{"formula": "electron-attachment-induced cleavage of vapor-phase TiH2Cl into neutral TiH2 and the atomic chlorine anion", "xc": "r2SCAN-D4//ωB97X-D3(BJ)", "remark": "not checked against measurements", "reaction threshold energy from thermochemistry at 0 K [eV]": 1.23}
{"formula": "the gas-phase ion-pair formation e⁻ + MoCl5(AsH3) → MoCl5⁻ + AsH3⁺ + e⁻", "xc": "B2GP-PLYP-D3(BJ)//ωB97X-D3(BJ)", "remark": "not checked against measurements", "reaction threshold energy from thermochemistry at 0 K [eV]": 6.29}